Relaxed structures from a DFT study of a free-standing (111) film of 6 cation layers cut from polar orthorhombic (Pca21) Hf0.5Zr0.5O2; polar axis c, Hf and Zr in alternate planes, with 1 × (OH⁻ added on the positive face and H⁺ added on the negative face), doped with 1 Si for Hf per 45 Å² cell

They can include metastable forms, forms that only their symmetry keeps from distorting, and reference structures, such as a clean host or a free molecule. Many lattices were held, and may come from another functional. Learned potentials proposed many of the starting structures, and made any amorphous part.

A film (2 H, 11 Hf, 49 O, 1 Si and 12 Zr atoms), relaxed in r2SCAN+rVV10:
75
Lattice="7.1419 0 0 3.5415 6.3552 0 0 0 31.9" pbc="T T F"
H 5.736 5.365 6.996
O 5.732 4.618 7.604
O 0.762 0.367 8.06
O 8.719 5.739 8.106
O 3.67 2.558 8.264
Zr 3.618 4.919 8.736
Hf 5.253 1.311 9.023
Zr 1.846 1.749 9.015
O 6.88 2.617 9.012
Hf 7.189 4.668 9.134
O 3.376 0.325 9.655
O 9.091 3.765 9.794
O 5.053 4.711 10.101
O 6.374 0.065 10.268
O 4.639 2.085 10.919
O 1.598 1.45 11.04
O 7.251 4.649 11.314
Zr 3.49 0.478 11.801
Zr 5.351 3.722 11.9
Hf 8.825 3.391 11.958
Hf 7.182 0.254 12.088
O 3.335 4.526 12.208
O 6.971 2.317 12.587
O 5.464 5.796 12.782
O 5.178 0.236 12.891
O 2.864 2.058 13.145
O 8.182 4.1 13.889
O 5.16 3.456 14.005
O 7.258 0.314 14.32
Zr 7.038 2.49 14.723
Zr 8.924 5.737 14.834
Hf 5.233 5.39 14.923
Hf 3.591 2.282 15.033
O 3.371 0.181 15.057
O 3.376 4.329 15.551
O 5.451 1.461 15.713
O 1.598 2.234 15.829
O 6.438 4.08 16.088
O 4.615 6.11 16.847
O 8.722 5.491 16.949
O 3.663 2.314 17.268
Zr 3.442 4.508 17.682
Zr 1.786 1.406 17.795
Hf 5.241 1.047 17.869
O 6.92 2.19 18.004
Hf 7.158 4.293 17.957
O 6.912 6.326 18.488
O 8.997 3.485 18.648
O 5.163 4.224 18.728
O 10.028 6.112 19.047
O 4.605 1.716 19.805
O 1.643 1.197 19.946
O 7.234 4.33 20.213
Zr 3.439 0.112 20.61
Zr 5.331 3.408 20.665
Hf 8.777 3.076 20.886
O 3.313 4.173 20.934
Hf 3.553 6.34 20.941
O 6.885 2.008 21.4
O 5.347 5.509 21.54
O 8.72 6.112 21.692
O 2.949 1.637 22.148
O 5.135 3.249 22.699
O 8.171 3.703 22.814
O 7.224 0.158 23.284
Zr 6.76 2.298 23.586
Zr 8.847 5.478 23.648
Si 3.305 1.27 23.705
Hf 4.956 4.826 23.838
O 6.655 6.011 23.896
O 4.904 1.2 24.142
O 3.119 4.445 24.638
O 2.238 2.009 24.697
H 2.511 2.968 24.846
O 6.221 3.648 24.904

A film (2 H, 11 Hf, 49 O, 1 Si and 12 Zr atoms), relaxed in r2SCAN+rVV10:
75
Lattice="7.1419 0 0 3.5415 6.3552 0 0 0 31.9" pbc="T T F"
H 5.765 5.37 6.986
O 5.762 4.623 7.593
O 0.791 0.371 8.049
O 8.749 5.743 8.095
O 3.7 2.563 8.253
Zr 3.648 4.923 8.726
Hf 5.283 1.316 9.012
Zr 1.875 1.754 9.004
O 6.91 2.623 9.001
Hf 7.22 4.674 9.122
O 3.406 0.33 9.644
O 9.121 3.771 9.784
O 5.083 4.716 10.09
O 6.405 0.07 10.257
O 4.671 2.09 10.908
O 1.629 1.455 11.03
O 7.282 4.655 11.303
Zr 3.522 0.484 11.79
Hf 8.856 3.397 11.947
Zr 5.383 3.728 11.889
Hf 7.213 0.26 12.078
O 3.366 4.532 12.198
O 7.003 2.323 12.576
O 5.495 5.802 12.77
O 5.21 0.242 12.881
O 2.898 2.064 13.133
O 8.212 4.107 13.878
O 5.194 3.462 13.994
O 7.291 0.319 14.309
Zr 7.071 2.496 14.713
Zr 8.958 5.742 14.825
Hf 5.266 5.395 14.912
O 3.404 0.187 15.047
Hf 3.625 2.288 15.02
O 3.41 4.334 15.54
O 5.484 1.466 15.701
O 1.632 2.241 15.814
O 6.468 4.085 16.081
O 4.649 6.114 16.837
O 8.755 5.493 16.939
O 3.698 2.32 17.259
Zr 3.48 4.509 17.674
Zr 1.819 1.41 17.777
Hf 5.276 1.051 17.855
O 6.956 2.194 17.987
Hf 7.185 4.297 17.953
O 6.95 6.335 18.477
O 9.03 3.492 18.646
O 5.194 4.231 18.728
O 10.061 6.114 19.035
O 4.665 1.719 19.796
O 1.667 1.198 19.911
O 7.255 4.332 20.212
Zr 3.453 0.128 20.591
Zr 5.368 3.402 20.685
Hf 8.816 3.082 20.868
O 3.353 4.182 20.935
Hf 3.577 6.348 20.921
O 6.985 1.993 21.461
O 5.363 5.531 21.538
O 8.744 6.158 21.67
O 2.976 1.673 22.089
O 5.244 3.252 22.702
O 8.199 3.791 22.78
O 0.054 0.091 23.348
Zr 8.811 5.58 23.61
Si 3.207 1.311 23.689
Zr 6.979 2.318 23.664
Hf 5.027 4.811 23.804
O 6.67 6.013 23.792
O 4.82 1.257 24.16
O 1.984 1.962 24.509
O 3.116 4.386 24.672
H 2.752 3.474 24.841
O 6.295 3.679 24.914

A film (2 H, 11 Hf, 49 O, 1 Si and 12 Zr atoms), relaxed in r2SCAN+rVV10:
75
Lattice="7.1419 0 0 3.5415 6.3552 0 0 0 32.7" pbc="T T F"
H 5.698 5.358 6.993
O 5.694 4.61 7.6
O 0.726 0.36 8.051
O 8.682 5.732 8.103
O 3.633 2.55 8.26
Zr 3.582 4.913 8.732
Hf 5.216 1.305 9.019
Zr 1.809 1.742 9.009
O 6.844 2.61 9.006
Hf 7.152 4.662 9.128
O 3.34 0.317 9.653
O 9.054 3.759 9.79
O 5.017 4.703 10.097
O 6.342 0.058 10.262
O 4.607 2.078 10.915
O 1.561 1.445 11.035
O 7.214 4.641 11.31
Zr 3.455 0.471 11.798
Zr 5.315 3.716 11.897
Hf 8.788 3.385 11.951
Hf 7.145 0.248 12.085
O 3.299 4.52 12.205
O 6.938 2.31 12.589
O 5.427 5.793 12.777
O 5.145 0.227 12.885
O 2.836 2.054 13.134
O 8.149 4.091 13.887
O 5.128 3.456 14
O 7.223 0.305 14.325
Zr 7.006 2.487 14.727
Zr 8.89 5.725 14.831
Hf 5.201 5.383 14.92
O 3.337 0.174 15.048
Hf 3.551 2.278 15.021
O 3.347 4.322 15.557
O 5.408 1.459 15.693
O 1.572 2.217 15.812
O 6.395 4.076 16.095
O 8.68 5.486 16.933
O 4.606 6.087 16.867
O 3.628 2.311 17.277
Zr 3.422 4.496 17.689
Hf 5.217 1.045 17.824
Zr 1.746 1.404 17.794
O 6.9 2.181 17.946
Hf 7.093 4.297 17.98
O 6.908 6.347 18.526
O 8.949 3.504 18.631
O 5.126 4.183 18.776
O 9.964 6.101 19.021
O 4.72 1.714 19.796
O 1.542 1.223 19.922
O 7.149 4.293 20.23
Zr 3.511 0.202 20.629
Hf 8.772 3.097 20.816
Zr 5.281 3.399 20.769
O 3.337 4.203 20.848
Hf 7.017 0 20.917
O 5.341 5.614 21.459
O 6.792 1.963 21.606
O 8.679 6.087 21.74
O 3.078 1.852 21.943
O 8.218 3.674 22.676
O 5.28 3.702 23.049
Si 5.215 5.351 23.133
O 3.714 6.04 23.213
O 6.56 6.029 23.712
Zr 6.938 2.264 23.763
Zr 8.767 5.238 23.821
Hf 3.282 2.023 23.927
O 5.173 1.186 24.325
O 1.445 1.615 24.571
O 2.944 3.897 24.556
O 7.383 3.953 25.099
H 7.997 3.519 25.707

A film (2 H, 11 Hf, 49 O, 1 Si and 12 Zr atoms), relaxed in r2SCAN+rVV10:
75
Lattice="7.1419 0 0 3.5415 6.3552 0 0 0 32.9" pbc="T T F"
H 5.768 5.347 7.024
O 5.769 4.591 7.622
O 0.809 0.339 8.074
O 8.753 5.716 8.126
O 3.705 2.533 8.282
Zr 3.657 4.897 8.76
Hf 5.29 1.291 9.041
Zr 1.881 1.728 9.031
O 6.922 2.591 9.018
Hf 7.223 4.643 9.151
O 3.413 0.3 9.677
O 9.125 3.746 9.816
O 5.092 4.684 10.126
O 6.426 0.038 10.277
O 4.697 2.061 10.932
O 1.631 1.437 11.059
O 7.277 4.611 11.341
Zr 3.526 0.449 11.813
Zr 5.377 3.705 11.936
Hf 8.855 3.365 11.975
Hf 7.211 0.224 12.105
O 3.374 4.496 12.228
O 7.003 2.275 12.627
O 5.488 5.804 12.803
O 5.214 0.194 12.891
O 2.966 2.049 13.131
O 8.245 4.027 13.921
O 5.259 3.51 14.066
O 7.273 0.262 14.375
Zr 7.062 2.426 14.752
Zr 8.93 5.695 14.853
Hf 3.581 2.281 15.029
Hf 5.261 5.382 14.992
O 3.402 0.137 15.08
O 3.412 4.267 15.601
O 5.388 1.533 15.69
O 1.637 2.081 15.791
O 6.667 4.069 16.228
O 8.958 5.639 16.879
O 4.69 5.973 16.916
O 3.58 2.365 17.412
Zr 3.344 4.528 17.748
Zr 1.787 1.311 17.791
O 6.889 2.031 17.803
Si 6.913 3.695 17.805
Hf 5.12 0.989 17.873
O 8.506 3.656 18.399
O 3.378 0.012 18.555
O 5.492 4.008 18.607
O 10.095 6.152 19.01
O 1.608 1.306 19.902
O 4.829 1.633 19.897
O 3.361 4.12 20.493
O 7.181 4.394 20.519
Zr 3.438 0.164 20.608
Zr 5.367 3.411 20.728
Hf 7.095 0.069 20.901
Hf 8.75 3.158 20.915
O 6.966 2.013 21.549
O 5.249 5.562 21.549
O 8.763 6.1 21.718
O 2.949 1.816 22
O 5.169 3.279 22.823
O 8.302 3.726 22.881
O 0.074 0.072 23.243
Zr 7.034 2.174 23.734
Hf 5.122 5.087 23.674
Zr 8.872 5.55 23.684
Hf 3.416 2.085 23.904
O 6.845 6.155 23.864
O 3.328 4.195 24.443
O 5.253 1.231 24.466
O 1.59 1.809 24.713
O 6.29 3.797 25.027
H 6.666 4.036 25.876

A film (2 H, 11 Hf, 49 O, 1 Si and 12 Zr atoms), relaxed in r2SCAN+rVV10:
75
Lattice="7.1419 0 0 3.5415 6.3552 0 0 0 32.8" pbc="T T F"
H 5.777 5.453 7.016
O 5.779 4.697 7.613
O 0.819 0.445 8.061
O 8.764 5.82 8.117
O 3.714 2.638 8.268
Zr 3.665 5.005 8.749
Hf 5.3 1.398 9.033
Zr 1.893 1.833 9.016
O 6.932 2.697 9.006
Hf 7.234 4.747 9.14
O 3.421 0.404 9.663
O 9.136 3.849 9.807
O 5.098 4.791 10.118
O 6.436 0.146 10.268
O 4.698 2.171 10.918
O 1.64 1.54 11.047
O 7.287 4.716 11.328
Zr 3.531 0.551 11.8
Zr 5.381 3.811 11.926
Hf 8.861 3.467 11.961
Hf 7.227 0.332 12.097
O 3.373 4.605 12.226
O 7.008 2.384 12.614
O 5.499 5.902 12.792
O 5.225 0.317 12.872
O 2.97 2.152 13.12
O 8.237 4.135 13.907
O 5.26 3.609 14.055
O 7.285 0.361 14.36
Zr 7.039 2.557 14.742
Zr 8.955 5.789 14.81
O 3.427 0.225 15.043
Hf 3.585 2.341 15.021
Hf 5.281 5.475 15.007
O 3.449 4.313 15.605
O 5.414 1.64 15.71
O 1.607 2.2 15.749
O 6.606 4.199 16.302
O 9.015 5.724 16.807
O 4.655 6.12 16.893
O 3.516 2.284 17.405
Zr 1.585 1.503 17.74
Zr 3.346 4.536 17.708
Hf 5.149 1.035 17.83
O 6.786 2.293 18.004
Si 6.891 4.152 17.969
O 8.604 3.701 18.332
O 7.09 5.896 18.451
O 5.273 4.14 18.665
O 10.075 6.166 18.998
O 1.685 1.144 19.823
O 4.609 1.556 19.81
O 7.165 4.167 20.359
Zr 6.983 6.315 20.525
O 3.309 4.049 20.627
Zr 5.326 3.253 20.668
Hf 8.748 2.974 20.889
Hf 3.524 6.23 20.879
O 6.927 1.834 21.455
O 5.317 5.394 21.527
O 8.719 5.984 21.659
O 2.883 1.633 21.993
O 5.138 3.096 22.765
O 8.198 3.595 22.807
O 3.608 6.252 23.172
Hf 5.107 4.901 23.631
Zr 8.847 5.387 23.622
Zr 6.998 2.002 23.666
Hf 3.388 1.899 23.872
O 6.817 5.978 23.9
O 5.243 1.047 24.406
O 3.282 4.025 24.367
O 1.547 1.676 24.661
O 6.22 3.593 24.988
H 6.671 3.882 25.784

A film (2 H, 11 Hf, 49 O, 1 Si and 12 Zr atoms), relaxed in r2SCAN+rVV10:
75
Lattice="7.1419 0 0 3.5415 6.3552 0 0 0 32.7" pbc="T T F"
H 5.687 5.414 6.984
O 5.687 4.67 7.594
O 0.667 0.4 8.102
O 8.644 5.78 8.129
O 3.604 2.609 8.329
Zr 3.536 4.955 8.774
Hf 5.204 1.332 9.048
Zr 1.757 1.799 9.047
O 6.81 2.659 9.014
Hf 7.098 4.711 9.148
O 3.31 0.37 9.691
O 8.99 3.82 9.825
O 5.032 4.748 10.078
O 6.31 0.082 10.312
O 4.678 2.068 10.967
O 1.506 1.522 11.052
O 7.152 4.676 11.401
Zr 3.367 0.518 11.816
Zr 5.251 3.765 11.887
Hf 8.767 3.456 11.995
O 3.304 4.538 12.092
Hf 7.013 0.278 12.187
O 7.045 2.328 12.773
O 5.307 5.952 12.831
O 5.031 0.254 13.002
O 2.884 2.135 13.072
O 5.194 3.569 13.937
O 8.366 4.281 14.065
O 10.396 6.226 14.385
Si 8.674 5.845 14.7
Zr 7.041 2.637 14.816
Hf 5.115 5.424 14.934
O 3.496 0.064 14.961
Zr 3.629 2.257 14.953
O 5.468 1.505 15.606
O 1.617 1.971 15.649
O 3.651 4.108 15.708
O 6.425 4.118 16.066
O 8.814 5.49 16.552
O 4.648 6.053 16.875
O 3.652 2.172 17.262
Hf 5.282 0.957 17.682
Zr 1.814 1.343 17.73
Zr 3.483 4.423 17.652
O 6.951 2.134 17.842
Hf 7.161 4.251 17.911
O 7.017 6.243 18.417
O 8.989 3.443 18.548
O 5.208 4.142 18.701
O 9.959 6.035 18.939
O 4.696 1.654 19.724
O 1.64 1.085 19.82
O 7.248 4.26 20.154
Zr 3.516 0.095 20.531
Zr 5.382 3.3 20.65
Hf 8.81 3.013 20.782
O 3.367 4.13 20.814
Hf 3.585 6.257 20.807
O 6.978 1.911 21.379
O 5.427 5.431 21.494
O 8.765 6.109 21.62
O 2.945 1.688 21.917
O 5.189 3.128 22.746
O 8.196 3.698 22.69
O 3.679 6.32 23.083
Zr 7.059 2.072 23.59
Hf 5.172 4.965 23.567
Zr 8.913 5.441 23.557
Hf 3.477 1.957 23.81
O 6.875 6.062 23.854
O 3.333 4.094 24.297
O 5.323 1.094 24.362
O 1.62 1.778 24.571
O 6.291 3.664 24.926
H 6.751 3.956 25.716

A film (2 H, 11 Hf, 49 O, 1 Si and 12 Zr atoms), relaxed in r2SCAN+rVV10:
75
Lattice="7.1419 0 0 3.5415 6.3552 0 0 0 32.2" pbc="T T F"
H 1.75 0.702 7.011
O 5.969 0.149 7.128
O 5.296 5.146 7.058
O 1.378 1.523 7.377
O 3.727 2.806 8.003
Zr 3.517 5.172 8.053
O 8.782 4.033 8.263
Si 2.17 2.471 8.415
Zr 6.713 4.761 8.389
Hf 5.277 1.409 8.504
O 3.654 0.254 9.017
O 6.458 2.906 9.004
O 6.422 0.1 9.63
O 4.985 5.052 9.627
O 1.949 1.987 9.983
O 4.627 2.013 10.541
O 7.35 4.639 10.734
Zr 3.496 0.428 11.123
Zr 5.445 3.686 11.163
Hf 7.115 0.078 11.496
Hf 8.777 3.359 11.496
O 3.324 4.394 11.538
O 7.076 2.137 11.945
O 5.433 5.774 12.15
O 5.162 0.072 12.281
O 2.747 1.921 12.566
O 5.182 3.342 13.302
O 8.115 3.99 13.374
O 7.22 0.168 13.728
Zr 7.005 2.341 14.113
Hf 5.223 5.252 14.283
Zr 8.899 5.632 14.266
Hf 3.555 2.159 14.397
O 3.344 0.056 14.475
O 3.364 4.19 14.918
O 5.417 1.339 15.091
O 1.567 2.105 15.217
O 6.361 3.932 15.495
O 4.588 5.966 16.234
O 8.694 5.345 16.341
O 3.641 2.188 16.65
Zr 3.433 4.363 17.067
Zr 1.764 1.266 17.163
Hf 5.216 0.916 17.253
O 6.896 2.053 17.381
Hf 7.113 4.157 17.36
O 6.902 6.207 17.88
O 8.972 3.345 18.043
O 5.127 4.093 18.162
O 9.97 5.966 18.423
O 4.62 1.601 19.186
O 1.581 1.023 19.293
O 7.187 4.206 19.598
Zr 3.43 0.03 20
Zr 5.324 3.257 20.125
Hf 8.755 2.951 20.237
O 3.312 4.07 20.325
Hf 3.54 6.2 20.291
O 6.911 1.861 20.841
O 5.376 5.362 20.971
O 8.7 6.061 21.077
O 2.877 1.624 21.387
O 5.13 3.069 22.218
O 8.121 3.646 22.154
O 3.624 6.265 22.556
Hf 5.108 4.901 23.049
Zr 8.848 5.384 23.011
Zr 6.999 2.017 23.06
Hf 3.413 1.898 23.279
O 6.81 6.004 23.325
O 5.26 1.036 23.824
O 3.268 4.036 23.763
O 1.558 1.727 24.045
O 6.225 3.603 24.406
H 6.693 3.898 25.189

A film (2 H, 11 Hf, 49 O, 1 Si and 12 Zr atoms), relaxed in r2SCAN+rVV10:
75
Lattice="7.1419 0 0 3.5415 6.3552 0 0 0 32" pbc="T T F"
H 1.526 0.517 7
O 5.145 5.07 6.98
O 8.773 5.728 7.336
O 1.223 1.329 7.456
O 3.627 2.572 7.694
Zr 3.402 4.78 8.059
Zr 6.707 4.746 8.171
Hf 5.222 1.275 8.313
O 6.425 2.832 8.262
Si 2.29 1.887 8.571
O 3.314 0.44 8.854
O 9.095 3.506 9.058
O 6.367 0.041 9.471
O 4.904 4.851 9.469
O 1.657 1.442 10.183
O 4.591 2.054 10.226
O 7.233 4.65 10.474
Zr 3.496 0.419 11.066
Zr 5.371 3.694 11.125
Hf 8.778 3.354 11.189
Hf 7.228 0.186 11.284
O 3.29 4.488 11.482
O 6.986 2.252 11.777
O 5.471 5.744 12.032
O 5.199 0.194 12.109
O 2.787 1.995 12.397
O 8.104 4.075 13.115
O 5.155 3.387 13.209
O 7.271 0.268 13.532
Zr 7.034 2.426 13.94
Zr 8.937 5.681 14.048
Hf 3.581 2.225 14.249
Hf 5.236 5.326 14.153
O 3.368 0.126 14.289
O 3.371 4.275 14.76
O 5.451 1.394 14.924
O 1.588 2.195 15.052
O 6.394 4.008 15.329
O 4.604 6.05 16.072
O 8.709 5.416 16.157
O 3.663 2.264 16.482
Zr 3.441 4.444 16.906
Zr 1.783 1.349 17.003
Hf 5.239 0.984 17.07
O 6.916 2.13 17.22
Hf 7.138 4.237 17.194
O 6.923 6.285 17.71
O 8.993 3.42 17.879
O 5.146 4.175 17.99
O 9.984 6.04 18.255
O 4.639 1.677 19.015
O 1.6 1.099 19.126
O 7.208 4.284 19.43
Zr 3.453 0.108 19.831
Zr 5.343 3.332 19.949
Hf 8.773 3.027 20.073
Hf 3.559 6.276 20.124
O 3.331 4.147 20.155
O 6.931 1.936 20.673
O 5.396 5.44 20.802
O 8.719 6.138 20.911
O 2.896 1.699 21.219
O 5.149 3.144 22.046
O 8.14 3.723 21.987
O 3.643 6.34 22.386
Zr 8.867 5.46 22.846
Zr 7.016 2.092 22.89
Hf 5.128 4.976 22.878
Hf 3.432 1.973 23.111
O 6.829 6.079 23.16
O 3.288 4.112 23.594
O 5.28 1.112 23.659
O 1.577 1.803 23.874
O 6.242 3.678 24.235
H 6.709 3.972 25.02

A film (2 H, 11 Hf, 49 O, 1 Si and 12 Zr atoms), relaxed in r2SCAN+rVV10:
75
Lattice="7.1419 0 0 3.5415 6.3552 0 0 0 32.8" pbc="T T F"
H 5.91 5.257 7.017
O 5.727 4.86 7.876
O 8.98 5.16 7.928
O 0.925 0.948 8.111
O 4.284 2.115 8.389
Zr 3.662 5.563 8.698
Zr 2.373 1.792 9.14
Hf 7.448 4.717 9.178
Si 5.291 1.871 9.636
O 3.456 0.178 9.802
O 6.375 3.053 9.774
O 9.149 3.645 9.921
O 6.114 0.489 10.07
O 4.548 5.169 10.435
O 4.334 2.218 10.982
O 1.629 1.385 11.056
O 7.299 4.703 11.396
Zr 3.449 0.416 11.918
Zr 5.378 3.817 11.883
Hf 7.188 0.182 12.014
Hf 8.793 3.315 12.016
O 3.196 4.556 12.422
O 6.944 2.279 12.531
O 5.454 5.732 12.834
O 5.196 0.291 12.866
O 2.757 2.005 13.226
O 8.071 4.085 13.923
O 5.147 3.394 13.952
O 7.287 0.297 14.261
Zr 7.024 2.427 14.696
Zr 8.96 5.687 14.785
Hf 5.234 5.327 14.939
O 3.376 0.124 15.039
Hf 3.592 2.232 15.044
O 3.374 4.284 15.529
O 5.458 1.388 15.694
O 1.582 2.202 15.833
O 6.353 3.999 16.111
O 4.584 6.064 16.837
O 8.702 5.411 16.906
O 3.665 2.267 17.251
Zr 3.433 4.447 17.673
Hf 5.236 0.976 17.834
Zr 1.774 1.357 17.771
O 6.906 2.132 18
Hf 7.131 4.236 17.959
O 6.917 6.285 18.469
O 8.988 3.421 18.646
O 5.136 4.187 18.761
O 9.969 6.036 19.021
O 4.628 1.677 19.779
O 1.591 1.096 19.892
O 7.202 4.284 20.193
Zr 3.444 0.106 20.594
Zr 5.335 3.331 20.712
Hf 8.765 3.025 20.84
O 3.322 4.146 20.923
Hf 3.551 6.274 20.891
O 6.922 1.935 21.436
O 5.389 5.438 21.568
O 8.71 6.137 21.676
O 2.887 1.697 21.984
O 5.14 3.142 22.809
O 8.13 3.722 22.751
O 3.634 6.338 23.15
Hf 5.12 4.973 23.642
Zr 8.858 5.458 23.609
Zr 7.006 2.09 23.654
Hf 3.423 1.972 23.876
O 6.821 6.077 23.926
O 5.271 1.11 24.422
O 3.279 4.11 24.358
O 1.567 1.802 24.637
O 6.232 3.675 24.999
H 6.701 3.97 25.783

A film (2 H, 11 Hf, 49 O, 1 Si and 12 Zr atoms), relaxed in r2SCAN+rVV10:
75
Lattice="7.1419 0 0 3.5415 6.3552 0 0 0 32.1" pbc="T T F"
O 5.067 4.957 6.985
O 8.735 5.715 7.409
H 7.673 1.954 7.538
O 1.296 1.329 7.567
O 3.656 2.555 7.794
O 6.457 2.77 8.051
Zr 3.387 4.771 8.11
Zr 6.596 4.759 8.14
Hf 5.21 1.239 8.367
Si 2.341 1.876 8.682
O 3.317 0.411 8.945
O 2.009 3.496 9.181
O 6.44 0.054 9.514
O 4.941 4.763 9.487
O 1.691 1.43 10.297
O 4.667 2.024 10.29
O 7.237 4.614 10.575
Zr 3.52 0.395 11.148
Zr 5.388 3.686 11.217
Hf 8.802 3.351 11.281
Hf 7.238 0.193 11.365
O 3.326 4.49 11.548
O 7.011 2.247 11.882
O 5.483 5.746 12.105
O 5.228 0.173 12.186
O 2.846 1.996 12.477
O 8.145 4.067 13.216
O 5.186 3.393 13.304
O 0.152 0.265 13.624
Zr 7.061 2.426 14.037
Zr 8.965 5.68 14.14
Hf 5.26 5.328 14.241
Hf 3.609 2.225 14.336
O 3.396 0.122 14.367
O 3.399 4.273 14.853
O 5.474 1.393 15.014
O 1.619 2.187 15.141
O 6.422 4.01 15.423
O 4.634 6.049 16.164
O 8.737 5.417 16.25
O 3.691 2.263 16.576
Zr 3.471 4.443 16.997
Zr 1.811 1.349 17.096
Hf 5.267 0.984 17.163
O 6.945 2.13 17.308
Hf 7.165 4.237 17.288
O 6.951 6.286 17.804
O 9.021 3.421 17.971
O 5.174 4.175 18.084
O 10.014 6.041 18.347
O 4.67 1.678 19.109
O 1.629 1.101 19.219
O 7.237 4.284 19.525
Zr 3.482 0.11 19.924
Zr 5.372 3.334 20.045
Hf 8.803 3.028 20.167
O 3.361 4.148 20.249
Hf 3.588 6.278 20.217
O 6.961 1.938 20.767
O 5.425 5.441 20.896
O 8.749 6.138 21.004
O 2.927 1.701 21.312
O 5.179 3.146 22.141
O 8.171 3.724 22.081
O 3.672 6.342 22.48
Zr 8.897 5.462 22.938
Zr 7.047 2.094 22.985
Hf 5.158 4.978 22.973
Hf 3.463 1.975 23.205
O 6.859 6.081 23.253
O 3.318 4.113 23.689
O 5.309 1.113 23.752
O 1.607 1.804 23.967
O 6.273 3.68 24.33
H 6.741 3.973 25.115
